Simulation summary

Cu2Te3 (C2/m, monoclinic), (112) surface; r2SCAN+rVV10; surface energy σ: 0.39 J/m²